First-principles data

* CsRbHgF6 (P3m1): GGA-PBEsol (remark: doubtful: the average over energy may be far from the value at the Fermi level itself, and can even change the other way) density of states N(E) averaged over approximately EF ± 0.2 eV 1.042 states/eV per atom